## Zr2TiFe4As4 (Pm)
DFT-r2SCAN results
4d orbital population per Zr atom (occupied states): 3.3
band center ε_4d − EF of occupied Zr states: -2.81 eV
3d orbital population per Ti atom (occupied states): 3.0
band center ε_3d − EF of occupied Ti states: -2.29 eV
3d orbital population per Fe atom (occupied states): 6.7
band center ε_3d − EF of occupied Fe states: -2.82 eV

## Mg2NbRh3 (P4/mmm)
DFT-r2SCAN results
4d orbital population per Nb atom (occupied states): 4.0
band center ε_4d − EF of occupied Nb states: -3.73 eV
4d orbital population per Rh atom (occupied states): 8.6
band center ε_4d − EF of occupied Rh states: -2.82 eV

## ReTe2Cl4 (I-4)
r2SCAN+rVV10 results
5d orbital population per Re atom (occupied states): 5.9
occupied Re 5d band center relative to the valence band maximum: -2.40 eV
5s orbital population per Te atom (occupied states): 1.9
occupied Te 5s band center relative to the valence band maximum: -10.57 eV
5p orbital population per Te atom (occupied states): 3.4
occupied Te 5p band center relative to the valence band maximum: -3.24 eV

## K4MnMo3O12 (P-1)
r2SCAN+U results
3p orbital population per K atom (occupied states): 6.0
occupied K 3p band center relative to the valence band maximum: -12.47 eV
3d orbital population per Mn atom (occupied states): 5.1
occupied Mn 3d band center relative to the valence band maximum: -2.27 eV
4d orbital population per Mo atom (occupied states): 3.4
occupied Mo 4d band center relative to the valence band maximum: -4.85 eV

## YPdAs2 (P4/nmm)
DFT-r2SCAN results
4d orbital population per Y atom (occupied states): 2.1
4d orbital population per Pd atom (occupied states): 9.3
band center ε_4d − EF of occupied Pd states: -3.39 eV
4s orbital population per As atom (occupied states): 1.6
band center ε_4s − EF of occupied As states: -11.15 eV
4p orbital population per As atom (occupied states): 3.5

## Ti4Ru7Sb6 (Im-3m)
DFT-r2SCAN results
3d orbital population per Ti atom (occupied states): 2.8
band center ε_3d − EF of occupied Ti states: -2.15 eV
4d orbital population per Ru atom (occupied states): 7.6
band center ε_4d − EF of occupied Ru states: -2.52 eV
5s orbital population per Sb atom (occupied states): 1.5
band center ε_5s − EF of occupied Sb states: -10.74 eV

## C9H11BO4 (P-1)
r2SCAN+rVV10 results
2p orbital population per O atom (occupied states): 4.4
occupied O 2p band center relative to the valence band maximum: -4.53 eV

## Mg30MnNbO32 (P4/mmm)
r2SCAN+U results
3d orbital population per Mn atom (occupied states): 5.2
occupied Mn 3d band center relative to the valence band maximum: -4.64 eV
4d orbital population per Nb atom (occupied states): 3.9
occupied Nb 4d band center relative to the valence band maximum: -2.25 eV
2p orbital population per O atom (occupied states): 5.5
occupied O 2p band center relative to the valence band maximum: -5.91 eV

## ZrNiAl3 (Pnma)
DFT-r2SCAN results
4d orbital population per Zr atom (occupied states): 3.2
band center ε_4d − EF of occupied Zr states: -1.86 eV
3d orbital population per Ni atom (occupied states): 8.9
band center ε_3d − EF of occupied Ni states: -2.64 eV
3p orbital population per Al atom (occupied states): 2.3
band center ε_3p − EF of occupied Al states: -3.56 eV

## Ca3In12Ga (P4/mmm)
DFT-r2SCAN results
4p orbital population per Ga atom (occupied states): 1.7
band center ε_4p − EF of occupied Ga states: -3.74 eV

## La2Ag3Ga5 (Ibam)
DFT-r2SCAN results
4s orbital population per Ga atom (occupied states): 1.2
band center ε_4s − EF of occupied Ga states: -6.42 eV
4p orbital population per Ga atom (occupied states): 2.3
band center ε_4p − EF of occupied Ga states: -2.72 eV

## Ta2FeNiSn2 (I-42d)
DFT-r2SCAN results
5d orbital population per Ta atom (occupied states): 4.0
occupied Ta 5d band center relative to the valence band maximum: -2.08 eV
3d orbital population per Fe atom (occupied states): 7.0
occupied Fe 3d band center relative to the valence band maximum: -1.28 eV
3d orbital population per Ni atom (occupied states): 8.8
occupied Ni 3d band center relative to the valence band maximum: -2.51 eV

## Sc3PdAuIn3 (P-6)
DFT-r2SCAN results
3d orbital population per Sc atom (occupied states): 1.8
band center ε_3d − EF of occupied Sc states: -2.07 eV
4d orbital population per Pd atom (occupied states): 9.2
band center ε_4d − EF of occupied Pd states: -3.75 eV
5d orbital population per Au atom (occupied states): 9.5
band center ε_5d − EF of occupied Au states: -5.44 eV

## Ba4Au3Sn (Pmm2)
DFT-r2SCAN results
5p orbital population per Ba atom (occupied states): 6.0
band center ε_5p − EF of occupied Ba states: -14.22 eV
5d orbital population per Au atom (occupied states): 9.8
band center ε_5d − EF of occupied Au states: -4.52 eV
5s orbital population per Sn atom (occupied states): 1.7
band center ε_5s − EF of occupied Sn states: -6.78 eV

## Hf2Nb2Zn (I4/mmm)
DFT-r2SCAN results
5d orbital population per Hf atom (occupied states): 3.2
band center ε_5d − EF of occupied Hf states: -1.71 eV
4d orbital population per Nb atom (occupied states): 4.4
band center ε_4d − EF of occupied Nb states: -1.65 eV
3d orbital population per Zn atom (occupied states): 9.9
band center ε_3d − EF of occupied Zn states: -7.23 eV

## ScAg3In (Cmcm)
DFT-r2SCAN results
5p orbital population per In atom (occupied states): 2.9
band center ε_5p − EF of occupied In states: -2.97 eV

## SrRh6B4 (P6/mmm)
DFT-r2SCAN results
4d orbital population per Rh atom (occupied states): 8.2
band center ε_4d − EF of occupied Rh states: -2.55 eV
2p orbital population per B atom (occupied states): 2.3
band center ε_2p − EF of occupied B states: -3.92 eV

## La2Au3Si (Fmmm)
DFT-r2SCAN results
5d orbital population per La atom (occupied states): 2.1
band center ε_5d − EF of occupied La states: -2.73 eV
4f orbital population per La atom (occupied states): 0.2
band center ε_4f − EF of occupied La states: -2.11 eV
5d orbital population per Au atom (occupied states): 9.6
band center ε_5d − EF of occupied Au states: -4.96 eV

## ZrNi2In5 (I4/mmm)
DFT-r2SCAN results
4d orbital population per Zr atom (occupied states): 3.3
band center ε_4d − EF of occupied Zr states: -1.92 eV
3d orbital population per Ni atom (occupied states): 9.0
band center ε_3d − EF of occupied Ni states: -1.72 eV
5s orbital population per In atom (occupied states): 1.1
band center ε_5s − EF of occupied In states: -6.17 eV

## Zr2Ni14Si3 (R-3m)
DFT-r2SCAN results
4d orbital population per Zr atom (occupied states): 3.0
band center ε_4d − EF of occupied Zr states: -2.67 eV
3d orbital population per Ni atom (occupied states): 8.9
band center ε_3d − EF of occupied Ni states: -2.08 eV
3p orbital population per Si atom (occupied states): 3.2
band center ε_3p − EF of occupied Si states: -4.95 eV

## MgNbRhIr (F-43m)
DFT-r2SCAN results
4d orbital population per Nb atom (occupied states): 4.2
band center ε_4d − EF of occupied Nb states: -3.70 eV
4d orbital population per Rh atom (occupied states): 8.4
band center ε_4d − EF of occupied Rh states: -3.27 eV
5d orbital population per Ir atom (occupied states): 8.1
band center ε_5d − EF of occupied Ir states: -3.63 eV

## Rb2Cu3CrF12 (C2/m)
r2SCAN+U results
4p orbital population per Rb atom (occupied states): 6.0
occupied Rb 4p band center relative to the valence band maximum: -8.39 eV
3d orbital population per Cu atom (occupied states): 9.1
occupied Cu 3d band center relative to the valence band maximum: -2.61 eV
3d orbital population per Cr atom (occupied states): 3.7
occupied Cr 3d band center relative to the valence band maximum: -3.33 eV

## Al2O3 (P2_1/m)
DFT-r2SCAN results
3p orbital population per Al atom (occupied states): 0.7
occupied Al 3p band center relative to the valence band maximum: -4.19 eV
2p orbital population per O atom (occupied states): 5.2
occupied O 2p band center relative to the valence band maximum: -3.16 eV

## Ni4AlGe (Pmc2_1)
DFT-r2SCAN results
4p orbital population per Ge atom (occupied states): 3.1
band center ε_4p − EF of occupied Ge states: -4.82 eV